Calculated properties

crystal, space group, case, theory, remark, result
alpha-quartz silicon dioxide, -, "As-vacancy pair (As_Si–V_O), M_tot = 1 μ_B at q = +2, M_tot = 0 μ_B at q = +1, metastable state at q = +1", r2SCAN, "it has rearranged away from the named sites; an unsure charge correction; from an extrapolated curve; such barriers missed their lab check, and real ones can be far lower", Marcus capture barrier (hole capture at charge +1) 0.17 eV
Cu replacing Ru at the coincidence heterointerface of RuAl(110) and the Ti-terminated (111) face of TiN, -, "one impurity atom per 1.64 nm², near-coincidence match of 13:21 surface cells, in-plane rotation 11.3°, misfit accommodated by straining TiN 1.7% and -1.2%", r2SCAN, "this method missed its lab check; an idealized interface, with no sites tried inside the TiN; the conductor would break within itself first", Rice-Wang change in the work of separation per solute atom (negative if embrittling) (solute on the RuAl fracture surface) -0.57 eV; change in the work of separation per area (solute on the RuAl fracture surface) -0.06 J/m²
perovskite compound SrSnO₃, -, "(111)-oriented film under +2% biaxial strain, space group P21/c, pseudocubic setting with a ≤ b ≤ c", PBEsol, the same calculation in r2SCAN+rVV10 missed its lab check; r2SCAN+rVV10 missed a lab check of how strain shifts anatase's soft mode, soft-mode frequency along a 144 cm-1; soft-mode frequency along b 144 cm-1; soft-mode frequency along c 117 cm-1; soft-mode share of the ionic permittivity along a 0.12; soft-mode share of the ionic permittivity along b 0.12; soft-mode share of the ionic permittivity along c 0.13
gas-phase reaction Zn(SH)2 → Zn(SH) + SH, -, -, ωB97M-V//PBE0-D3(BJ), not checked against measurements, bond dissociation enthalpy at 298 K 351.3 kJ/mol; Gibbs energy of reaction at 298 K and 1 bar 308 kJ/mol; Gibbs energy of reaction at 500 K and 1 bar 278 kJ/mol; Gibbs energy of reaction at 700 K and 1 bar 248 kJ/mol
amorphous-phase InGaZnO₄, -, "Ga atom (bonded to 5 O; 3.91 Å from the defect) at an O vacancy holding one H (charge +1; as H on metal; the missing O was bonded to 3 In and 1 Zn; nearest metals Zn at 1.8 Å, In at 2.2 Å, In at 2.3 Å, In at 2.5 Å and Zn at 3.0 Å)", r2SCAN, such values missed their lab check; a learned potential made the glass, quadrupole coupling C_Q of ⁷¹Ga 10.7 MHz; field-gradient asymmetry η 0.09
gaseous Co(OMe), -, name: methoxocobalt, ωB97X-D3(BJ), a ground state's spin is unsure, Co-O distance 1.772 Å
the gas-phase ion-pair formation e⁻ + WCp(CO)(NO) → WCp(CO)⁺ + NO⁻ + e⁻, -, -, r2SCAN-D4//ωB97X-D3(BJ), not checked against measurements; a ground state's spin is unsure, thermochemical threshold energy at 0 K 10.57 eV
cobalt monosilicide (CoSi), P2₁3, "freestanding (100) thin film (t = 0.22 nm), 4-atomic-layer slab, Co/Si termination on both sides, each cut 0.87 Å above the adjacent Co/Si layer", r2SCAN, "the relaxation wasn't fully converged; magnetic here, unlike the bulk, perhaps spuriously; functionals differ widely on its moments", density of states at the Fermi level 0.763 states/(eV atom)
Cl atom loss from gaseous AlCl₂(NiPr₂) to form AlCl(NiPr₂), -, -, r2SCAN-D4//ωB97X-D3(BJ), not checked against measurements, bond dissociation energy at 0 K 5.00 eV
rhombohedral germanium monotelluride, -, N replacing Te (N_Te), HSE06, -, "distance from the N atom to its nearest neighbour, Ge (charge -1) 1.92 Å; displacement of the N atom from the lattice site (charge -1) 0.84 Å"
HF-mediated Ge–O bond cleavage of GeH₃-OH in water, -, "with 3 extra explicit water molecules and 1 M etchant, via an associative route", LC-ωPBE-D3(BJ)/SMD//B3LYP-D4, this method missed its lab check; the change with temperature is unreliable, "log10 of the Eyring rate per bond in s⁻¹ (80 °C, 1 mol/L of etchant) 2.0"
a-HfO₂-coated a-InGaZnO₄, -, O atom (bonded to 3 In at 2.08 to 2.29 Å; 2.6 Å from the defect's centre; 4.2 Å into the amorphous InGaZnO4 from the interface) at an O vacancy (charge 0; 5.2 Å into the amorphous InGaZnO4 from the interface) in a stack, HSE06, one small model of the interface, intrinsic-atomic-orbital (IAO) charge of O (ground state) -0.84 e
a-InGaZnO (In:Ga:Zn = 1:3:2), -, "Zn atom (bonded to 4 O; 3.76 Å from the defect) at an O vacancy (charge 0; the missing O was bonded to 1 In and 2 Ga; nearest metals Ga at 1.5 Å, Ga at 1.6 Å, In at 2.7 Å, Zn at 3.3 Å and In at 3.5 Å)", r2SCAN, not checked against measurements; a learned potential made the glass; with the core hole its sign may differ, initial-state Zn 1s binding-energy shift (relative to its element's mean in the defect-free film) -0.06 eV; initial-state Zn 1s binding-energy shift (relative to the same atom without the defect) 0.00 eV
BF₃ adsorbate on a clean TiSi₂(001) substrate (C54 phase), -, "undissociated, 0.64 molecules/nm²", r2SCAN+rVV10, "the thin slab distorts; the surface is metastable, as it has a lower form", net Bader charge on the adsorbate -1.23 e; work function change on adsorption 0.47 eV
diamond cubic Si, Fd-3m, "Sn on Si's site next to interstitial Si, charge +1, spin 1/2, about Cs symmetry, nucleus: Si with 4 Si at 2.35 to 2.36 Å, 4.5 Å from the atom with the most spin, mean of 2 alike", r2SCAN on HSE06 geometries, this charge is never the stable one; the isotropic part lacks core polarization, isotropic ²⁹Si hyperfine coupling a -67.0 MHz; axial ²⁹Si hyperfine coupling b (A∥ = a + 2b) -2.23 MHz
anatase TiO₂ co-doped with 1 Ba on Ti and 2 F on O sites per 16 formula units, -, "lowest-energy configuration found, zero stress", LDA, the same calculation in r2SCAN+rVV10 missed its lab check; the rutile cell is partly reconstructed; the rutile cell can't hold a distortion that may lower it; these methods wrongly put other TiO2 phases below rutile, energy relative to the rutile phase -135.5 meV per formula unit
V_O near the interfaces of a HfO₂/SiO₂ bilayer on Si(001), -, "0.1 Å into the amorphous SiO2 from interface 1, the upper (001) face of Si against SiO2, at a site bonded to 2 Si, Fermi level at the VBM of Si, against O2 molecules", HISS, one site in one model; not checked against measurements, formation energy (charge 0) 4.82 eV; formation energy (charge -1) 8.31 eV; formation energy (charge -2) 10.20 eV
adsorbed O atom on TaSi₂(101̄2) with Si termination, -, "O at its most stable site, 1.0 atoms/nm²", rev-vdW-DF2, -, height of O above the clean surface's top atoms -0.10 Å; distance from O to the nearest Si 1.74 Å; distance from O to the nearest Ta 2.11 Å; Bader charge of O -1.38 e
reaction cyclo[CH2CH2CHCHCH]* → CpH* + H* on Ni-terminated δ-Ni2Si(100) (axes b < a < c), -, -, rev-vdW-DF2, this method missed its lab check, activation barrier from the adsorbed reactant 0.15 eV
"amorphous Si₃N₄ film surface with NH₂ and NH site densities of 4.3 and 4.3 nm⁻², respectively", -, "reaction N-H* + RuCpEt(CO)2 → N-RuEt(CO)2* + CpH (RuCpEt(CO)2 = dicarbonyl(cyclopentadienyl)(ethyl)ruthenium) at a full inhibitor layer of acetylacetone (enol) (bound by Hacac + NH2* → C5H7O2* + NH3; 3.4 per nm²), less one molecule per cell,, slab cell with a surface area of 1.16 nm²", r2SCAN+rVV10, an unconfirmed saddle; one patch of a glass that a learned potential made; the slab has a lower form, Bader charge of the reacting N atom at the transition state -1.58 e; Bader charge of the reacting H atom at the transition state 0.33 e; Bader charge of the reacting Ru atom at the transition state 1.03 e; Bader charge of the reacting C atom at the transition state -0.17 e
wurtzite GaN with In on 8.33% of the cation sites, -, "stress-free, one quasi-random Ga44In4N48 cell, single domain", HSE06, the same calculation in r2SCAN+rVV10 missed its lab check, "piezoelectric constant d33 2.9 pm/V; piezoelectric constant d31 -1.5 pm/V; piezoelectric constant d15 -3.2 pm/V; piezoelectric constant d33,f of a clamped film (along c) 2.14 pm/V"
molybdenum (Mo), Im3̄m, "jump of one matrix molybdenum atom into an adjacent vacant molybdenum site, jump distance 2.73 Å, fractional displacement (0.5, 0.5, 0.5)", r2SCAN + a wind-force scattering model, this method missed its lab check; its sign is often wrong in transition metals, "electron-wind coefficient K, the wind's effective charge times the resistivity (negative if pushed along the electron flow) (current along the jump) 66 μΩ cm"
SiCl₄* ⟶ SiCl₃* + Cl* at the Si-terminated (011) facet of IrSi (lattice constants b < a < c), -, -, harmonic transition-state theory on optB88-vdW//rev-vdW-DF2, the same calculation in rev-vdW-DF2 missed its lab check on barriers, "log10 of the forward rate constant in s⁻¹ (200 °C) 3.2; log10 of the forward rate constant in s⁻¹ (300 °C) 4.8; log10 of the forward rate constant in s⁻¹ (400 °C) 6.0; log10 of the backward rate constant in s⁻¹ (300 °C, per site at unit coverages) -8.8; log10 of the reaction probability per collision from the gas (300 °C) -6.4"
amorphous InZnO_x (In/Zn = 2/1), -, "O atom (bonded to 3 In and 1 Zn at 1.97 to 2.18 Å), non-defective cell, melt-quench realization 1", HSE06 on r2SCAN geometries, such values missed their lab check; a learned potential made the glass, quadrupole coupling C_Q of ¹⁷O -1.53 MHz
AlMe2(OiPr) adsorbed on bare Co(0001), -, "coverage 0.68 per nm², reacted: split into AlC4H10O (on Co) and CH3 (on Co), 1 Al-C bond opened", rev-vdW-DF2, "the same calculation in r2SCAN+rVV10 missed its lab check; counts from the monomer, though the vapour can be largely dimers; other products may be lower", reactive adsorption energy from the gas (negative if exothermic) -2.01 eV
gas-phase B(SiH₃)⁺ production via e⁻ + B(SiH₃)₂ → B(SiH₃)⁺ + SiH₃ + 2e⁻, -, -, ωB97M-V//ωB97X-D3(BJ), not checked against measurements, thermochemical threshold energy at 0 K 11.52 eV
clean RuAl(110) surface, -, "surface Ru atom (bonded to 6 Al and 4 Ru, and to Si of the adsorbate; 0.1 Å above the adsorbate-free surface's top heavy atom; one of 2 alike) beside intact adsorbed SiCl2, adsorbate coverage of 1.00 per nm²", r2SCAN ΔSCF on r2SCAN+rVV10 geometries, "its lab check passed, but had no case like this; its calibration, in a metal, may not carry over; at best metastable, as a reacted form is lower", "core-level Ru 3d5/2 binding energy (from the Fermi level, calibrated to one measured line) 278.78 eV"
a-InGaZnO (In:Ga:Zn = 2:2:1), -, "O atom (bonded to 2 Ga and 1 Zn; 2.87 Å from the defect) at interstitial H (charge -1; as H on metal; nearest metals Ga at 1.8 Å, Zn at 1.9 Å, In at 2.0 Å, Ga at 3.3 Å and Zn at 3.7 Å)", LAK on r2SCAN geometries, such values missed their lab check; a learned potential made the glass; usually not the lowest form at this charge, quadrupole coupling C_Q of ¹⁷O 4.83 MHz
"wurtzite CoO(0001) with 5.7 bridging OH per nm² (a model of cobalt's native oxide) versus methylated amorphous SiO2 (a model of SiOCH), with 2.8 Si-CH3 and 1.4 OH per nm²", -, "initial uptake of bis(ethylcyclopentadienyl)ruthenium after the inhibitor acetylacetone (enol) (100 Pa; a full layer wherever it stays), precursor gas at 10 Pa", transition-state theory on r2SCAN+rVV10 (no better than guessing on published processes), "this method missed its lab check on sticking probabilities; first steps on ideal surfaces, not a film's selectivity; one patch of a glass that a learned potential made; the limits are for a further step that takes 1 s or no time; the slab may have a lower form; this approach missed its lab check on selectivity; uptake on SiOCH may be too high; uptake on oxidised Co is rough", lower limit of log10 of the uptake rate on oxidised Co over that on SiOCH (150 °C) -16.6; upper limit of log10 of the uptake rate on oxidised Co over that on SiOCH (150 °C) -12.7
platinum dialuminide (PtAl₂), Fm3̄m, "(100) surface plane, outer planes as cut: Pt/Al2/Pt/Al2 at depths of 0.0/1.5/3.0/4.4 Å", r2SCAN+rVV10//rev-vdW-DF2, not checked against measurements, surface energy (at mid-range chemical potentials) 2.37 J/m²
4H-SiC, P63mc, "As on Si's site next to O on C's site, 4H polytype, charge +2, spin 1/2, on the hexagonal site of C and the quasi-cubic site of Si, about Cs symmetry, nucleus: C with 3 Si at 1.89 to 1.91 Å and 1 As at 1.90 Å, 1.9 Å from the atom with the most spin, mean of 2 alike", DD-PBE0 on HSE06 geometries, -, isotropic ¹³C hyperfine coupling a 8.37 MHz; axial ¹³C hyperfine coupling b (A∥ = a + 2b) 7.94 MHz; net spin on the atom (in its Voronoi cell) 0.071 electrons
reaction SiH3SiH2* → SiH3* + SiH2* on Mo/Si-terminated tetragonal MoSi2(110), -, -, r2SCAN+rVV10//rev-vdW-DF2, not checked against measurements; an adsorbate has partly split, reaction energy (each species adsorbed separately) 0.09 eV